Compound & Space group & System & Method & Remark & Elastic Debye temperature [K] \\
\hline
Ca2ZnS3 & No. 164 & - & DFT (r2SCAN) & - & 284.1 \\
Mg2BeCd3Te6 & No. 156 & - & DFT (PBEsol) & - & 175.4 \\
ordered Cs0.5K0.5ZnAs & No. 164 & - & DFT (PBEsol) & - & 247.8 \\
Gd3TiO & P-4m2 & on the lattice of Gd3ZrO & DFT (PBEsol) & doubtful & 259.1 \\
Cu2Au3Sb & No. 65 & - & hybrid DFT (HSE06) & - & 162.0 \\
Ni6Al5Si & No. 65 & - & DFT (PBEsol) & - & 516.6 \\
TaMoAuAl5 & Pmm2 & - & DFT (PBEsol) & - & 445.9 \\
NbV2Si & Ama2 & - & DFT (r2SCAN) & - & 455.9 \\
ScRe5 & No. 12 & - & DFT (PBEsol) & - & 356.5 \\
Co3AuN & No. 115 & - & SevenNet-0 (machine-learned potential) & not the ground state & 317.8 \\
PbSnS3 & No. 63 & - & DFT-LDA & - & 245.5 \\
MoCo & Pnma & - & DFT (PBEsol) & - & 469.9 \\